Computed values

Calculations on microporous SiO<sub>2</sub> (IZA code ATO) at 310 K under a pressure of 8 bar (Xe alone) with VASP (PBE-D3) yield an intracrystalline diffusion barrier of 0.713 RT and a log10 of the Henry coefficient K<sub>H</sub> in mol/(kg bar) of 1.97.